Computed values

Ca1 Nb1 O6 Ta1 [Cm, No. 8]
functional: r²SCAN
remark: without LO-TO splitting
highest zone-center phonon frequency: 863 cm-1